Calculated properties

amorphous InGaZnO4 cooled from the melt at 270 K/ps, O atom (bonded to 1 In and 2 Ga; 2.65 Å from the defect) at an O vacancy holding one H (charge +1; as H on metal; the missing O was bonded to 1 In, 1 Ga and 1 Zn; nearest metals Ga at 2.0 Å, In at 2.1 Å, Zn at 2.7 Å, In at 3.1 Å and Ga at 3.4 Å)
functional: LAK on r²SCAN geometries
remark: such values missed their lab check; a learned potential made the glass
¹⁷O quadrupolar coupling constant C_Q: 5.36 MHz

non-crystalline In-Zn oxide of metal composition In:Zn = 2:1, O atom (bonded to 1 In and 2 Zn; 3.04 Å from the defect) at interstitial H (charge -1; as H on metal; nearest metals Zn at 1.7 Å, In at 2.0 Å, Zn at 2.7 Å, In at 2.8 Å and In at 3.2 Å)
functional: r2SCAN
remark: such values missed their lab check; a learned potential made the glass; usually not the lowest form at this charge
¹⁷O quadrupolar coupling constant C_Q: -4.81 MHz
quadrupolar asymmetry: 0.81

a-InGaZnO (In:Ga:Zn = 2:2:1), O atom (bonded to 2 In and 1 Ga at 1.88 to 2.19 Å), non-defective cell, melt-quench realization 6
functional: HSE06 on r²SCAN geometries
remark: such values missed their lab check; a learned potential made the glass
¹⁷O quadrupolar coupling constant C_Q: 5.04 MHz